W2ScCsO8 (No. 164); r2SCAN; lowest optical phonon at the zone centre (negative if imaginary): 16.06 cm⁻¹; mean electronic relative permittivity: 2.840; long-wavelength refractive index (mean over directions): 1.685; birefringence (extraordinary less ordinary index): -0.053
BiPdCe (No. 194); LDA; net moment: 0.32 μB/atom